According to HSE06 on r2SCAN geometries, an O atom (bonded to 2 In and 2 Zn; 2.90 Å from the defect) at interstitial H (charge +1; as a hydroxyl; nearest metals Ga at 2.4 Å, In at 2.7 Å, Ga at 2.8 Å, Zn at 2.9 Å and Ga at 2.9 Å) in amorphous InGaZnO4 of low density (5.53 g/cm³) (remark: such values missed their lab check; a learned potential made the glass) has a quadrupole coupling C_Q of ¹⁷O of -4.40 MHz.